{"compound": "Zn₂CaSrAs₃", "space_group": "P-1, no. 2", "method": "HSE06", "calculated widest band gap in the vicinity of the Fermi level [eV]": 0.845, "calculated HOMO-LUMO energy gap ΔE_HL [eV]": 0.845}